First-principles data

Mg3PoSe2 (Cc) was studied in r2SCAN+rVV10, where its Bader volume averaged over Mg sites equals 7.3 Å^3, its Bader volume averaged over Po sites equals 59.0 Å^3 and its Bader volume averaged over Se sites equals 46.9 Å^3.

Ga4GeSb2Te (I-42m) was studied in r2SCAN+rVV10 shifted to the HSE06 gap, where its calculated absorption edge offset above Eg equals 0.10 eV, its direct absorption onset at α = 10 μm⁻¹ equals 2.03 eV, its α at 589 nm (direct transitions only) equals 14 per μm and its ideal solar cell efficiency for a 0.5 μm thick absorber with direct absorption only equals 27.0 %.

Within r2SCAN+rVV10, Rb2AsP2 (Fmmm) is found to have an effective mass of electrons of 0.82 m₀.

LaBiCu2O2Se2 (P4mm) was studied in r²SCAN, where its V/N equals 17.8 Å³/atom.

Within r²SCAN, Ba2Zn4InAl3 (P-4m2) is found to have a V/N of 23.2 Å³/atom.

LaNi2B2C (I4/mmm) was studied in r²SCAN, where its unscreened plasma frequency equals 4.53 eV, its √⟨v_F²⟩ equals 5.07 ×10⁵ m/s, its ρ0 × λ equals 12.4 ×10⁻¹⁶ Ω m², its lowest plasma frequency ωp equals 3.79 eV, its max. plasma freq. equals 4.87 eV and its resistivity–mean free path product along the best axis equals 10.4 ×10⁻¹⁶ Ω m².

Within r²SCAN, NbPdPt (Imm2) is found to have a mean imaginary part of the interband dielectric function from 800 to 2500 nm of 25.

HfV6Sn6 (P6/mmm) was studied in r²SCAN, where its calculated band gap equals 0.00 eV.

LuHSe (P-6m2) was studied in r²SCAN, where its main component Vzz of the EFG tensor at Lu equals 6.66 ×10²¹ V/m², its EFG asymmetry parameter η at the Lu site equals 0.00, its Lu quadrupolar coupling magnitude equals 562 MHz, its highest NQR transition frequency for Lu equals 120 MHz, its main component Vzz of the EFG tensor at H equals -0.52 ×10²¹ V/m² and its EFG asymmetry parameter η at the H site equals 0.00.

Within r²SCAN, Rb2Li2SiO4 (P-1) is found to have an electron effective mass for density of states calculations of 0.47 m₀, a NC (300 K) of 8e+18 per cm³, a CB1–CB2 separation of 1.85 eV, an effective mass of holes of 5.9 m₀, a valence-band density-of-states effective mass of 9.2 m₀ and a 300 K effective density of valence-band states NV of 7e+20 per cm³.

Within r2SCAN+U, NaNi2(SeO4)2(OH)·H2O (Cm) is found to have a hole band mass in a direction inclined at 7° to [100] of 14 m₀ and a hole eff. mass (b direction) of 16 m₀.

Within r²SCAN, Ca2Pt2Au (Immm) is found to have a ρλ along the worst axis of 29.8 ×10⁻¹⁶ Ω m².